Simulation summary

Crystal; Case; Functional; Remark; Charge-state transition level (+1/0) under the CBM [eV]; Charge-state transition level (0/-1) under the CBM [eV]; Charge-state transition level (+1/-1) referenced to the VBM [eV]; Charge-state transition level (+1/0) referenced to the VBM [eV]; Charge-state transition level (0/-1) referenced to the VBM [eV]
substitutional N on the O site in amorphous Ga-Zn-O (Ga:Zn = 1:2); in place of an O atom that was bonded to four Zn atoms at 1.90, 1.92, 1.95 and 2.04 Å; HSE06 (relaxed in HSE06); "a learned potential made the glass; not checked against measurements, and a related check on crystals missed; one site in one model"; 1.57; 1.20; 1.57; 1.38; 1.75